Calculated properties

According to optPBE-vdW, Ag₅In (P6̄m2, No. 187) has an energy of formation of 0.04 eV/atom. At the r²SCAN level, Y₂Rh₂In (Immm, No. 71) shows an energy of formation of -0.86 eV/atom. According to rVV10, Y2N (R-3m) has an energy of formation of -1.16 eV/atom. At the RPA@r2SCAN level, Ni₂Si (Fm3̄m, No. 225) shows an energy of formation of -0.27 eV/atom. Measurements on Ni2Si (δ, orthorhombic, Pnma) find a formation enthalpy of -33.6 kcal/mol.